DFT results

transition-state theory on optB88-vdW//r²SCAN+rVV10 run on methyl-terminated amorphous SiO2 with residual OH (2.8 Si-CH3 and 1.4 OH per nm²), a model of SiOCH, reaction tBuCOOH → O2CtBu* + H* (by O-H scission, opening one of the surface's Si-O bonds; tBuCOOH = pivalic acid), 1.45 nm² supercell, gas pressure 10 Pa (remark: r2SCAN+rVV10 missed its lab check on sticking probabilities; one patch of a glass that a learned potential made; the slab may have a lower form; with estimated vibrations) finished: log10 of the rate constant from the adsorbed state in s⁻¹ at 250 °C = 1.7
transition-state theory on rev-vdW-DF2//r²SCAN+rVV10 run on OH-terminated amorphous TiO2 (4.1 groups/nm²) bearing Ru(dmbd)(CO)2* formed from Ru(dmbd)(CO)3 by CO elimination, reaction Ru(dmbd)(CO)2* + H2 → RuH(CO)2(dmbd·H)* (and then RuC8H12O2 leaves to the gas), 1.46 nm² supercell, gas pressure 10 Pa (remark: not checked against measurements; a lower path may exist; one patch of a glass that a learned potential made; the saddle may be that of another motion) finished: log10 of the rate constant from the adsorbed state in s⁻¹ at 250 °C = 6.8
transition-state theory on HSE06-D3(BJ)//r²SCAN+rVV10 run on a-Si3N4 surface bearing 4.3 NH2 groups and 4.3 NH groups per nm², reaction [C2H2N3]* + MoO2Cl2 → Cl* + [C2H2N3]MoO2Cl at a full inhibitor layer of 1,2,4-triazole (bound by triazole + NH2* → C2H2N3* + NH3; 3.4 per nm²), 1.16 nm² supercell, gas pressure 10 Pa (remark: not checked against measurements; an unconfirmed saddle; its edge-sharing tetrahedra may be unusually reactive; one patch of a glass that a learned potential made; the slab has a lower form; with estimated vibrations) finished: log10 of the rate constant from the adsorbed state in s⁻¹ at 400 °C = -0.7
transition-state theory on ωB97M-V//r²SCAN+rVV10 run on hydroxylated m-ZrO2(-111), bridging OH coverage 4.5 nm⁻², reaction aniline → NHPh* + H* (by N-H scission), 1.33 nm² supercell, gas pressure 10 Pa (remark: r2SCAN+rVV10 missed its lab check on sticking probabilities; includes a rearrangement of the surface; with estimated vibrations) finished: log10 of the rate constant from the adsorbed state in s⁻¹ at 250 °C = 4.1
transition-state theory on optB88-vdW//r²SCAN+rVV10 run on amorphous HfO2 with 6.7 OH per nm², reaction O-H* + Hf(NEtMe)4 → O-Hf(NEtMe)3* + HNEtMe (Hf(NEtMe)4 = tetrakis(ethylmethylamido)hafnium) at a full inhibitor layer of butylphosphonic acid (bound by BuPO3H2 + OH* → PC4H10O3* + H2O; 3.3 per nm²), 1.19 nm² cell, gas at 10 Pa (remark: not checked against measurements; a structure isn't fully relaxed; from a constrained structure, not a true saddle; one patch of a glass that a learned potential made; other bonds change too; with estimated vibrations) finished: log10 of the rate constant from the adsorbed state in s⁻¹ at 250 °C = -33.1
transition-state theory on rev-vdW-DF2//r²SCAN+rVV10 run on TiN(111) with a full monolayer of O at the next-layer N lattice sites and 1/3 ML H bonded to O, reaction O-[C5H13O2Si]* + MoO2Cl2 → O-MoO2Cl* + [C5H13O2Si]Cl at a full inhibitor layer of trimethoxy(propyl)silane (bound by Si(nPr)(OMe)3 + H* → SiC5H13O2* + CH4O; 1.8 per nm²), 1.62 nm² supercell, gas pressure 10 Pa (remark: not checked against measurements; a surface atom is drawn up, over an unknown barrier; from a constrained structure, not a true saddle; other bonds change too; the adsorbed precursor is ionized, so this holds only at about one per cell; with estimated vibrations) finished: log10 of the rate constant from the adsorbed state in s⁻¹ at 400 °C = 4.3
transition-state theory on rev-vdW-DF2//r²SCAN+rVV10 run on bare (110) face of tungsten, reaction [C5H4N]* + Hf(NMe2)4 → NMe2* + [C5H4N]Hf(NMe2)3* (Hf(NMe2)4 = tetrakis(dimethylamido)hafnium) at a full inhibitor layer of pyridine (bound by pyridine → C5H4N* + ½ H2; 4.7 per nm²), less one molecule per cell,, 1.48 nm² supercell, gas pressure 10 Pa (remark: not checked against measurements; from a constrained structure, not a true saddle; the true top may be higher; with estimated vibrations) finished: log10 of the rate constant from the adsorbed state in s⁻¹ at 250 °C = -5.6
transition-state theory on optB88-vdW//r²SCAN+rVV10 run on bare Cu(111), reaction HfCp(NMe2)3 → Hf(C5H5)(NMe2)2* + NMe2* (HfCp(NMe2)3 = (cyclopentadienyl)tris(dimethylamido)hafnium) at a full inhibitor layer of diethyl sulfide (bound by Et2S → C4H9S* + ½ H2; 2.7 per nm²), less one molecule per cell,, 1.48 nm² cell, gas at 10 Pa (remark: not checked against measurements; an unconfirmed saddle; the inhibitors move aside, over an unknown barrier; with estimated vibrations) finished: log10 of the rate constant from the adsorbed state in s⁻¹ at 250 °C = -6.0